Calculated properties

Q: What does rVV10 give for YGeTe3 (space group P-31m)?
A: The lowest optical phonon at the zone centre (negative if imaginary) is 34.75 cm⁻¹.